First-principles data

amorphous Si3N4 with 4.3 NH2 and 4.3 NH per nm², HfCl4 adsorbed on a full inhibitor layer of methanesulfonic acid (bound by MeSO3H + NH2* → CH3SO3* + NH3; 3.4 per nm²), less one molecule per cell,, 1.16 nm² cell; transition-state theory on HSE06-D3(BJ)//r2SCAN+rVV10 (remark: not checked against measurements; a better pose may have been missed; one patch of a glass that a learned potential made; the slab has a lower form; with estimated vibrations); Arrhenius E_a for molecular desorption at 250 °C 1.39 eV; log10 of the molecular desorption rate constant in s⁻¹ at 150 °C 1.6; log10 of the molecular desorption rate constant in s⁻¹ at 250 °C 4.8; log10 of the molecular desorption rate constant in s⁻¹ at 350 °C 7.0
clean W(110) surface, MoCl5 adsorbed on a full inhibitor layer of acetic acid (bound by AcOH → C2H3O2* + ½ H2; 7.4 per nm²), 1.48 nm² cell; transition-state theory on rev-vdW-DF2//r2SCAN+rVV10 (remark: not checked against measurements; each molecule is taken to wait as the bound ion; the adsorbed precursor is ionized, so this holds only at about one per cell; with estimated vibrations); Arrhenius E_a for molecular desorption at 400 °C 1.31 eV; log10 of the molecular desorption rate constant in s⁻¹ at 250 °C 4.2; log10 of the molecular desorption rate constant in s⁻¹ at 400 °C 7.0; log10 of the molecular desorption rate constant in s⁻¹ at 550 °C 8.8